Simulation summary

Crystal & Space group & Case & Method & Remark & Result \\
\hline
overlayer of CH$_3$ on Si-terminated Mo$_5$Si$_3$(110) & - & supercell area of 1.01 nm² & rev-vdW-DF2 & not checked against measurements & mean adsorption energy per adsorbate (negative if bound) (10.9 per nm²) -1.81 eV \\
interstitial Cu in amorphous SiO$_2$ & - & defect charge 0, ensemble average over cells & r²SCAN & a learned potential made the glass & Bader charge of Cu (at the start of migration) 0.41 e; net spin moment (at the start of migration) 1 μB; distance from Cu to its nearest atom (at the start of migration) 1.92 Å; strain energy of the glass (at the start of migration) 3.70 eV \\
an isolated pair of neutral Xe and Au atoms & - & lowest electronic state found, spin-unrestricted & scalar-relativistic r²SCAN & - & net number of unpaired spins (0.4 Å apart) 3; net number of unpaired spins (0.45 Å apart) 3; net number of unpaired spins (0.5 Å apart) 3; net number of unpaired spins (0.6 Å apart) 3; net number of unpaired spins (0.7 Å apart) 3; net number of unpaired spins (0.8 Å apart) 3 \\
gas-phase dissociation MoOCl(OMe) → MoO(OMe) + Cl & - & - & CCSD(T)//ωB97X-D3(BJ) & not checked against measurements; some of this molecule's thresholds have a large triples correction & bond dissociation energy at 0 K 4.27 eV \\
initially bare m-ZrO$_2$($\bar{1}$11) after adsorption of 10.5 HCl/nm² & - & removal of one surface atom as H2O(g), 1.33 nm² supercell & HSE06//r²SCAN+rVV10 & not checked against measurements; a rebuilt layer, which a real surface needn't reach; an upper bound & removal energy (at the easiest site found, with any ligands taken from the surface) 0.86 eV \\
aqueous Ge–H oxidation of germanium, modeled as a GeH(GeH$_3$)$_2$-H cluster, with H$_2$O$_2$ as the oxidant & - & microsolvated by 3 additional waters, 1 mol/L etchant, concerted oxidation & DLPNO-CCSD(T)/CBS//B3LYP-D4 plus ωB97M-V/SMD solvation & this method missed its lab check; B3LYP-D4 and ωB97M-V disagree, so the saddle may be misplaced; ωB97M-V's barriers for Ge and SiGe are far above those from measured etch rates & Gibbs energy barrier at 25 °C (largest rise from the reactants or any minimum reached first) 132.1 kJ/mol; log10 of the Eyring rate per bond in s⁻¹ (25 °C, 1 mol/L of etchant) -10.4 \\
Ta atom adsorbed on the Si-terminated TaSi$_2$(10$\bar{1}$2) surface & - & - & r²SCAN+rVV10//rev-vdW-DF2 & the same calculation in rev-vdW-DF2 missed its lab check & formation energy (against Ta(s)) 0.87 eV \\
cation-terminated In$_{0.5}$Ga$_{0.5}$As(001)/Al$_2$O$_3$ heterostructure & - & O atom (bonded to 4 Al at 1.76 to 2.28 Å; 6.3 Å into the amorphous Al2O3 from the interface) in a stack & HSE & one small model of the interface; the alloy is an ordered stand-in & intrinsic-atomic-orbital (IAO) charge of O (ground state) -0.89 e \\
Os & P6$_3$/mmc & vacancy-mediated migration of W, substitutional on the Os site, paired with V_Os & RPBE on r²SCAN geometries & not checked against measurements & migration barrier (within the (001) plane) 3.01 eV; upper bound on the migration barrier (in all three dimensions) 3.14 eV; top of the highest hop in which the guest moves (above the lowest guest-vacancy pair) 2.31 eV; solute-vacancy binding energy (positive if they attract) 0.01 eV \\
SiF + I⁻ channel of DEA to gaseous SiFI & - & - & ωB97M-V//ωB97X-D3(BJ) & not checked against measurements & thermochemical threshold energy at 0 K 0.15 eV \\
gas-phase dissociative ionization e⁻ + ZnMe(CF3) → Zn(CF3) + CH3⁺ + 2 e⁻ & - & - & PBE0-D3(BJ)//ωB97X-D3(BJ) & not checked against measurements & thermochemical threshold energy at 0 K 13.04 eV \\
SiH$_4$ on Si-terminated hexagonal MoSi$_2$(10$\bar{1}$1) & - & - & rev-vdW-DF2 & - & zero-point energy change on adsorption 0.02 eV; net Bader charge on the adsorbate -0.02 e; work function change on adsorption (one adsorbate per 1.07 nm²) -0.07 eV; highest harmonic wavenumber of the adsorbate 2178 cm-1 \\